Computed values

With PBE0-D3(BJ)/SMD//B3LYP-D4 with 12 explicit outer waters, we obtain for the acid dissociation [Hf(HPO₄)(OH)₂(H₂O)₃] ⇌ [Hf(HPO₄)(OH)₃(H₂O)₂]⁻ + H⁺ in water (ligand, in any protonation state: phosphate) (remark: the same calculation in ωB97M-V/SMD missed its lab check; the method's mean absolute error on like measurements is 2.2 log units) a pK_a at 25 °C of 1.0.
With LC-ωPBE-D3(BJ)/SMD//B3LYP-D4 with no outer waters and a literature proton hydration energy, we obtain for the acid dissociation [HfCl(OH)₃(H₂O)₂] ⇌ [HfCl(OH)₄(H₂O)]⁻ + H⁺ in water (remark: the same calculation in ωB97M-V/SMD missed its lab check; the method's mean absolute error on like measurements is 4.1 log units) a pK_a at 25 °C of 8.3.
Calculations on the aqueous acid–base equilibrium C₆H₁₀NO₆⁺ ⇌ H⁺ + C₆H₉NO₆ (ligand, in any protonation state: nitrilotriacetate) with ωB97M-V/SMD//B3LYP-D4 with 12 explicit outer waters plus a DLPNO-CCSD(T) correction found without them (remark: the method's mean absolute error on like measurements is 1.0 log units; a structure keeps a stray imaginary mode) yield a pK_a at 25 °C of 1.6.
With DLPNO-CCSD(T)/CBS//B3LYP-D4 plus ωB97M-V/SMD solvation with no outer waters and a literature proton hydration energy, we obtain for the aqueous equilibrium [Ti(C2H3O2)(OH)3(H2O)] + H2O ⇌ [TiO(C2H3O2)(OH)2(H2O)2]⁻ + H⁺ (ligand, in any protonation state: acetate) (remark: the same calculation in ωB97M-V/SMD missed its lab check; the method's mean absolute error on like measurements is 4.4 log units) a pK_a at 25 °C of 5.0.